Simulation summary

rev-vdW-DF2 gives gaseous AlC12H27O3 in the saturated vapor over solid Al2(OtBu)6 (molecular crystal, space group P-1, 1 formula unit per primitive cell, hypothetical packing copied from the In analogue, an ordered model of a disordered crystal) (remark: this method missed its lab check on differences between like compounds; melting and decomposition are ignored; this method overstates metal-organics' vapor pressures, on average over tenfold; this functional's sublimation energies depend on the pseudopotentials) a mole fraction at T(P_vap = 1 Torr) of 1.9e-08.
r2SCAN+rVV10 gives the band of the wag of CH2 bonded to C and S (mixed with the rock of CH3 bonded to C; one mode per cell) at the reacting site after the step EtSH → SEt* + H* (EtSH dissociates at a bond to H) on clean Mo(110) surface (A_cell = 1.1 nm²) (remark: not checked against measurements; the product may have lower forms) an infrared intensity per cell for polarization perpendicular to the surface of 7.5 km/mol.
harmonic transition-state theory on RPBE//rev-vdW-DF2 gives surface decomposition of HCO* to CH* + O* on the Si termination of tetragonal-phase MoSi2(112) (remark: the surface itself rearranges) a log10 of the site-normalized backward rate constant in s⁻¹ at unit coverages, 300 °C of -4.4.
PBEsol ΔSCF on r2SCAN+rVV10 geometries predicts that an O atom (in O2; bonded to O, and to 2 Ir of the surface) of reacted O3 (split into O2 (on Ir) and O (on Ir)) on clean Ir(111) surface (adsorption density 0.98 nm⁻²) (remark: other products may be lower) has an O 1s binding energy (referenced to the Fermi level, calibrated to one measured line) of 531.59 eV.